{"compound": "hexagonal AlBNP", "space_group": "P6̄m2", "system": "on the lattice of AlBNAs", "method": "PBE+D3(BJ)", "remark": "doubtful: the gap is so narrow that the bands may be crossed or inverted", "theoretical band-gap energy [eV]": 0.14}
{"compound": "cubic Li₂S", "system": "-2% biaxial strain in the (001) plane", "method": "HSE06@PBE", "theoretical band-gap energy [eV]": 4.21}
{"compound": "TiTaW2Mo4", "space_group": "P4/mmm", "method": "LDA", "elastic stiffness coefficient c33 [GPa]": 480.0, "elastic stiffness coefficient c44 [GPa]": 95.32}
{"compound": "orthorhombic WRe", "space_group": "Cmmm", "system": "-1% biaxial strain in the (100) plane", "method": "EAM (force field)", "lowest zone-centre optic mode frequency (negative when imaginary) [1/cm]": 123.4}
{"compound": "monoclinic InAl₃O₆", "space_group": "Cm", "method": "PBEsol", "volume per atom [Å3/atom]": 10.6}
{"compound": "orthorhombic CoTiCu₂", "space_group": "Pmmm", "method": "MS2", "total magnetic moment per atom [μ_B/atom]": 0.19}
{"compound": "YLuO3", "space_group": "P3m1", "system": "+3% biaxial strain in the (0001) plane", "method": "PBE", "ε_s": 25.9}
{"compound": "monoclinic SnGe₃O₈", "space_group": "C2/m", "method": "PBE0@PBE", "theoretical band-gap energy [eV]": 4.11}